Computed values

Within HISS, an As dangling bond (backed by one As, one Ga and one In) with added H near the interface of Al2O3 on As-terminated In0.5Ga0.5As(001) (0.9 Å into the In0.5Ga0.5As from its upper (001) interface with Al2O3, arsenic-terminated (interface 1)) (remark: one site in one model; shallow levels aren't counted; a lower structure may be missing; includes a wider rearrangement of the stack; the defect moves or rebonds away from this site) is found to have a stable defect charge at E_F − E_V = 0, with E_V that of In0.5Ga0.5As of 0.00 e and a stable defect charge state at E_F = E_C of In0.5Ga0.5As of -2 e.